When GeRu₄Sn in P6̄m2, hexagonal (on the lattice of Pt4GeSn) is calculated with GGA-PBEsol, the density of electronic states g(E) within roughly 0.2 eV on either side of the Fermi level is 1.543 states/eV per atom, the spin polarization near the Fermi level is -31.21 % and the max. atomic spin moment m_s is 0.576 Bohr magnetons.

When CoFeNiPt in Pmmm, orthorhombic is calculated with GGA-PBE, the density of electronic states g(E) within roughly 0.2 eV on either side of the Fermi level is 0.713 states/eV per atom, the mean magnitude of the group velocity on the Fermi surface is 3.672 10⁵ m/s, the spin polarization near the Fermi level is -49.07 % and the max. atomic spin moment m_s is 2.900 Bohr magnetons.

When CSiSnTa in Pmm2, orthorhombic (on the lattice of GeSiCSn) is calculated with revPBE, the density of electronic states g(E) within roughly 0.2 eV on either side of the Fermi level is 0.661 states/eV per atom and the mean magnitude of the group velocity on the Fermi surface is 2.988 10⁵ m/s.

We ran GGA-PBE on GeSi₃TiZr in C2, monoclinic (-3% biaxial strain in the (001) plane) and found that its density of electronic states g(E) within roughly 0.2 eV on either side of the Fermi level is 0.363 states/eV per atom, its E_strained − E_unstrained is 27.92 meV atom⁻¹ and its mean biaxial stress (tension positive) is -10.01 GPa.

We ran SCAN on FeCdSb2S2 in Pm and found that its density of electronic states g(E) within roughly 0.2 eV on either side of the Fermi level is 0.577 states/eV per atom.

We ran DFT-LDA on WC-type CMo (-1% uniaxial strain along [0001]) and found that its density of electronic states g(E) within roughly 0.2 eV on either side of the Fermi level is 0.209 states/eV per atom, its mean magnitude of the group velocity on the Fermi surface is 5.887 10⁵ m/s, its E_strained − E_unstrained is 2.913 meV atom⁻¹ and its applied uniaxial stress (σ > 0 for tension) is -8.701 GPa.

When CaMgHfGe2 in Cmmm (+1% biaxial strain in the (001) plane) is calculated with r2SCAN meta-GGA, the density of electronic states g(E) within roughly 0.2 eV on either side of the Fermi level is 0.234 states/eV per atom.

When an isolated sheet of HfSiTe (+2% biaxial strain in its plane) is calculated with optB88-vdW (remark: doubtful), the density of electronic states g(E) within roughly 0.2 eV on either side of the Fermi level is 0.285 states/eV per atom and the E_strained − E_unstrained is 10.49 meV atom⁻¹.

When RuCoAl2 in P4/mmm is calculated with GGA-PBE, the density of electronic states g(E) within roughly 0.2 eV on either side of the Fermi level is 0.563 states/eV per atom and the mean magnitude of the group velocity on the Fermi surface is 3.924 10⁵ m/s.

We ran LAK on tetragonal MoO₂ and found that its density of electronic states g(E) within roughly 0.2 eV on either side of the Fermi level is 0.184 states/eV per atom, its spin polarization near the Fermi level is 100 % and its max. atomic spin moment m_s is 1.887 Bohr magnetons.

We ran SCAN on CdO₃V in P4mm, tetragonal and found that its density of electronic states g(E) within roughly 0.2 eV on either side of the Fermi level is 0.215 states/eV per atom and its max. atomic spin moment m_s is 0.815 Bohr magnetons.

We ran DFT-LDA on LiAg7 in Fm-3m (on the lattice of LiPt7) and found that its density of electronic states g(E) within roughly 0.2 eV on either side of the Fermi level is 0.268 states/eV per atom, its isotropic shear modulus μ (Hill approximation) is 57.94 GPa, its E_Hill is 158.5 GPa, its elastic modulus C11 is 237.2 GPa, its elastic modulus C12 is 180.4 GPa and its elastic modulus C44 is 92.98 GPa.

When AlCuLa₂ in P4/mmm, tetragonal (-1.5% uniaxial strain along [001], other dimensions held) is calculated with DFT-LDA, the density of electronic states g(E) within roughly 0.2 eV on either side of the Fermi level is 0.877 states/eV per atom and the mean magnitude of the group velocity on the Fermi surface is 3.216 10⁵ m/s.

We ran DFT-LDA on BGaSbTi₆ in P6̄, hexagonal (at 12 GPa) and found that its density of electronic states g(E) within roughly 0.2 eV on either side of the Fermi level is 0.633 states/eV per atom.

We ran AM05 on shandite-type Pb₂Rh₃Se₂ and found that its density of electronic states g(E) within roughly 0.2 eV on either side of the Fermi level is 0.471 states/eV per atom.

We ran DFT-LDA on LiRh in P6̄m2, hexagonal (-3% biaxial strain in the (0001) plane, other dimensions held) and found that its density of electronic states g(E) within roughly 0.2 eV on either side of the Fermi level is 0.626 states/eV per atom, its mean magnitude of the group velocity on the Fermi surface is 5.100 10⁵ m/s, its E_strained − E_unstrained is 37.50 meV atom⁻¹ and its mean biaxial stress (tension positive) is -17.48 GPa.